{"compound": "NbPCl", "space_group": "P3m1", "method": "PBE+D3(BJ)", "mean density of states in a window of roughly ±0.2 eV centred on E_F [states/eV per atom]": 0.764, "mean Fermi speed [10⁵ m/s]": 3.170}